Q: What does DD-PBE0 on HSE06 geometries give for a defect pair of beryllium on the gallium site and sulfur on the oxygen site in β-gallium sesquioxide (C2/m, monoclinic) (charge 0, spin 1/2, on the Ga site with 4 O at a mean 1.84 Å and the O site with 3 Ga at a mean 1.91 Å, about Cs symmetry, nucleus: O with 4 Ga at 1.87 to 2.09 Å, 2.99 Å from the atom with the most spin, mean of 2 alike) (remark: this charge is never the stable one)?
A: The isotropic ¹⁷O hyperfine coupling a is -3.07 MHz, the axial ¹⁷O hyperfine coupling b (A∥ = a + 2b) is -2.95 MHz, the quadrupole coupling eQVzz/h of ¹⁷O is -2.60 MHz and the net spin on the atom (in its Voronoi cell) is 0.017 electrons.